Computed values

crystal & case & theory & remark & Hill-averaged bulk modulus [GPa] & polycrystalline shear modulus in the Hill approximation [GPa] \\
\hline
Ca-doped polar orthorhombic Hf$_{0.5}$Zr$_{0.5}$O$_2$ (Pca2₁) with Ca on 9.38% of cation sites and charge-compensating vacancies on 4.69% of O sites & fully relaxed Zr$_{15}$Hf$_{14}$Ca$_3$O$_{61}$ supercell, one special quasi-random structure & PBEsol & not checked against measurements; a more distorted form of the stress-free polar phase is lower; uncertain, as one strain is very soft & 193 & 77 \\
Y/Nb co-doped tetragonal ZrO$_2$ (P42/nmc) with 12.5% Y and 12.5% Nb on the cation sites & fully relaxed Zr$_{24}$Y$_4$Nb$_4$O$_{64}$ supercell, one special quasi-random structure & r²SCAN+rVV10 & not checked against measurements & 192 & 63 \\
ZrO$_2$ (polar orthorhombic, No. 29) doped with La and Nb on 3.12% and 3.12% of the cation sites respectively & fully relaxed Zr$_{30}$LaNbO$_{64}$ supercell, one special quasi-random structure & r2SCAN & not checked against measurements & 194 & 101 \\
monoclinic P21/c HfO$_2$ with 6.25% cation-site Ba doping and 3.12% of O sites vacant for charge compensation & fully relaxed Hf$_{30}$Ba$_2$O$_{62}$ supercell, one special quasi-random structure & r²SCAN+rVV10 & not checked against measurements & 194 & 88 \\
orthorhombic Pca2_1 Hf$_{0.5}$Zr$_{0.5}$O$_2$ with Gd and Ti on 12.5% and 6.25% of the cation sites and compensating V_O on 3.12% of the O sites & fully relaxed Hf$_{13}$Zr$_{13}$Gd$_4$Ti$_2$O$_{62}$ supercell, one special quasi-random structure & r2SCAN & not checked against measurements; the polar phase is strongly distorted & 204 & 89 \\
orthorhombic Pca2_1 HfO$_2$ with Gd and Ge on 12.5% and 6.25% of the cation sites and compensating V_O on 3.12% of the O sites & fully relaxed Hf$_{26}$Gd$_4$Ge$_2$O$_{62}$ supercell, one special quasi-random structure & r2SCAN & not checked against measurements & 194 & 86 \\
polar orthorhombic (Pca21) Hf0.5Zr0.5O2 with S on 3.12% of the anion sites & fully relaxed Hf$_{16}$Zr$_{16}$O$_{62}$S$_2$ supercell, one special quasi-random structure & HSE06 & not checked against measurements & 205 & 106 \\
polar orthorhombic (Pca21) Hf0.5Zr0.5O2 with Lu on 3.12% of the cation sites and Ta on 3.12% of the cation sites & stress-free, one quasi-random Hf15Zr15LuTaO64 cell & LDA & not checked against measurements & 230 & 114 \\
polar orthorhombic (Pca21) HfO2 with Lu on 3.12% of the cation sites and Ta on 3.12% of the cation sites & stress-free, one quasi-random Hf30LuTaO64 cell & PBEsol & not checked against measurements & 218 & 112 \\
ZrO$_2$ (polar orthorhombic, No. 29) doped with Sc and Nb on 12.5% and 12.5% of the cation sites respectively & fully relaxed Zr$_{24}$Sc$_4$Nb$_4$O$_{64}$ supercell, one special quasi-random structure & LDA & not checked against measurements & 214 & 107 \\
oxygen-deficient, strontium-doped ZrO$_2$ in the polar Pca21 structure (compensating vacancies on 3.12% of O sites, dopants on 6.25% of cation sites and filling adjacent cation layers one by one along the c axis) & unstrained Zr$_{30}$Sr$_2$O$_{62}$ supercell & r²SCAN+rVV10 & not checked against measurements & 199 & 90 \\
calcium-doped tetragonal ZrO$_2$ (space group P42/nmc) with Ca on 9.38% of its cation sites and compensating vacancies on 4.69% of its O sites & fully relaxed Zr$_{29}$Ca$_3$O$_{61}$ supercell, one special quasi-random structure & r²SCAN+rVV10 & not checked against measurements & 190 & 74 \\
Dy-doped polar orthorhombic HfO$_2$ (Pca2₁) with Dy on 18.8% of cation sites and charge-compensating vacancies on 4.69% of O sites & fully relaxed Hf$_{26}$Dy$_6$O$_{61}$ supercell, one special quasi-random structure & r2SCAN & not checked against measurements; the polar phase is strongly distorted & 207 & 90 \\
polar orthorhombic (Pca21) ZrO2 with Be on 9.38% of the cation sites and compensating vacancies on 4.69% of the O sites & stress-free, one quasi-random Zr29Be3O61 cell & LDA & not checked against measurements; the polar phase is strongly distorted; a more distorted form of the stress-free polar phase is lower & 199 & 83 \\
ZrO$_2$ (polar orthorhombic, No. 29) doped with Al and Nb on 12.5% and 12.5% of the cation sites respectively & fully relaxed Zr$_{24}$Al$_4$Nb$_4$O$_{64}$ supercell, one special quasi-random structure & r2SCAN & not checked against measurements; uncertain, as one strain is very soft & 137 & 68 \\
polar orthorhombic (Pca21) ZrO2 with In on 12.5% of the cation sites and compensating vacancies on 3.12% of the O sites & stress-free, one quasi-random Zr28In4O62 cell & HSE06 & not checked against measurements & 189 & 86 \\
Y-doped polar orthorhombic ZrO$_2$ (Pca2₁) with Y on 18.8% of cation sites and charge-compensating vacancies on 4.69% of O sites & fully relaxed Zr$_{26}$Y$_6$O$_{61}$ supercell, one special quasi-random structure & r2SCAN & not checked against measurements; the polar phase is strongly distorted; a more distorted form of the stress-free polar phase is lower & 189 & 80 \\
orthorhombic Pca2_1 ZrO$_2$ with La and Si on 6.25% and 3.12% of the cation sites and compensating V_O on 1.56% of the O sites & fully relaxed Zr$_{29}$La$_2$SiO$_{63}$ supercell, one special quasi-random structure & r²SCAN+rVV10 & not checked against measurements; uncertain, as one strain is very soft & 138 & 45 \\
Si-doped monoclinic HfO$_2$ (P21/c) with 12.5% of cation sites substituted & fully relaxed Hf$_{28}$Si$_4$O$_{64}$ supercell, one special quasi-random structure & r²SCAN+rVV10 & not checked against measurements; the monoclinic phase is strongly distorted & 193 & 75 \\
Nd-doped polar orthorhombic ZrO$_2$ (Pca2₁) with Nd on 12.5% of cation sites and charge-compensating vacancies on 3.12% of O sites & fully relaxed Zr$_{28}$Nd$_4$O$_{62}$ supercell, one special quasi-random structure & r2SCAN & not checked against measurements; the polar phase is strongly distorted & 187 & 82 \\
Ta-doped polar orthorhombic (Pca2_1) ZrO$_2$ with Ta on 12.5% of the cation sites and compensating vacancies on 3.12% of the cation sites & fully relaxed Zr$_{27}$Ta$_4$O$_{64}$ supercell, one special quasi-random structure & PBEsol & not checked against measurements & 192 & 96 \\
polar orthorhombic (Pca21) ZrO2 with Ge on 12.5% of the cation sites, with the dopants clustered on neighbouring sites & stress-free, Zr28Ge4O64 cell & r²SCAN+rVV10 & not checked against measurements; uncertain, as one strain is very soft & 197 & 88 \\
V-doped polar orthorhombic (Pca2_1) Hf$_{0.5}$Zr$_{0.5}$O$_2$ with V on 12.5% of the cation sites and compensating vacancies on 3.12% of the cation sites & fully relaxed Zr$_{14}$Hf$_{13}$V$_4$O$_{64}$ supercell, one special quasi-random structure & HSE06 & not checked against measurements; the polar phase is strongly distorted; uncertain, as one strain is very soft & 122 & 55 \\
Ge-substituted polar orthorhombic ZrO$_2$ (6.25% of cation sites) with plane-by-plane dopant filling of adjacent cation planes normal to the Pca2_1 c axis & unstrained Zr$_{30}$Ge$_2$O$_{64}$ supercell & r²SCAN+rVV10 & not checked against measurements; uncertain, as one strain is very soft & 188 & 69 \\
Y/Nb co-doped tetragonal Hf$_{0.5}$Zr$_{0.5}$O$_2$ (P42/nmc) with 12.5% Y and 12.5% Nb on the cation sites & fully relaxed Hf$_{12}$Zr$_{12}$Y$_4$Nb$_4$O$_{64}$ supercell, one special quasi-random structure & r²SCAN+rVV10 & not checked against measurements & 198 & 62 \\
Cd-doped polar orthorhombic ZrO$_2$ (Pca2₁) with Cd on 3.12% of cation sites and charge-compensating vacancies on 1.56% of O sites & fully relaxed Zr$_{31}$CdO$_{63}$ supercell, one special quasi-random structure & HSE06 & not checked against measurements & 204 & 101 \\
Gd-doped polar orthorhombic Hf$_{0.5}$Zr$_{0.5}$O$_2$ (Pca2₁) with Gd on 6.25% of cation sites and charge-compensating vacancies on 1.56% of O sites & fully relaxed Hf$_{15}$Zr$_{15}$Gd$_2$O$_{63}$ supercell, one special quasi-random structure & r2SCAN & not checked against measurements & 205 & 102 \\
La-doped polar orthorhombic ZrO$_2$ (Pca2₁) with La on 12.5% of cation sites and charge-compensating vacancies on 3.12% of O sites & fully relaxed Zr$_{28}$La$_4$O$_{62}$ supercell, one special quasi-random structure & HSE06 & not checked against measurements; the polar phase is strongly distorted & 178 & 80 \\
polar orthorhombic (Pca21) Hf0.5Zr0.5O2 with La on 6.25% of the cation sites, compensating vacancies on 1.56% of the O sites and uncompensated vacancies on 3.12% of the O sites & stress-free, one quasi-random Hf15Zr15La2O61 cell & r²SCAN+rVV10 & not checked against measurements & 198 & 100 \\
polar orthorhombic (Pca21) HfO2 with Co on 9.38% of the cation sites and compensating vacancies on 4.69% of the O sites & stress-free, one quasi-random Hf29Co3O61 cell & HSE06 & not checked against measurements & 198 & 90 \\
monoclinic (P21/c) ZrO2 with Si on 3.12% of the cation sites and uncompensated vacancies on 1.56% of the O sites & stress-free, one quasi-random Zr31SiO63 cell & r²SCAN+rVV10 & not checked against measurements & 178 & 78 \\
monoclinic HfO$_2$, space group P21/c, with La on 6.25% and Nb on 6.25% of cation sites & fully relaxed Hf$_{28}$La$_2$Nb$_2$O$_{64}$ supercell, one special quasi-random structure & r²SCAN+rVV10 & not checked against measurements & 160 & 91 \\